First-principles data

intermetallic RhPtAl$_2$ (P4/mmm); RPA@r2SCAN (remark: doubtful: the cell and its end members may not have kept one structure); energy of mixing from RhAl and PtAl in the Pm-3m structure -11.95 meV/atom